Simulation summary

With r2SCAN-L, we obtain for tetragonal YSi2 (+2.4% biaxial strain in the (001) plane) an electronic density of states near the Fermi level (within about 0.2 eV) of 0.466 states/eV per atom, an E(ε) − E(0) of 4.025 meV atom⁻¹ and a direction-averaged in-plane stress σip (positive for tension) of 0.579 GPa.

Calculations on high-pressure UO3 with PBEsol yield a formation energy per atom of -3.00 eV per atom. As measured, UO3 (monoclinic) has a formation enthalpy of -3.174 eV/atom (298 K).

With MGGAC, we obtain for TaTi2O6 (P-31m) (P-31m order with 67% unlike pairs) an electronic density of states near the Fermi level (within about 0.4 eV) of 0.422 states/eV per atom, a spin polarization near EF of 71.12 % and a largest single-site spin moment (m_max) of 0.412 μB.

With PBEsol, we obtain for CrPd2Te4 (#12) (spins up-down-up-down) a mean NN distance of 2.677 Å.